With LAK on r2SCAN geometries, we obtain for an O atom (bonded to 1 In, 1 Ga and 1 Zn; 2.95 Å from the defect) at an O vacancy holding two H (charge 0; as two H on metals; the missing O was bonded to 2 Ga and 1 Zn; nearest metals Ga at 1.9 Å, Zn at 2.1 Å, Ga at 2.2 Å, In at 3.4 Å and Ga at 3.7 Å) in amorphous InGaZnO4 of low density (5.24 g/cm³) (remark: such values missed their lab check; a learned potential made the glass) an electric quadrupole coupling constant C_Q of the O-17 nucleus of 4.98 MHz.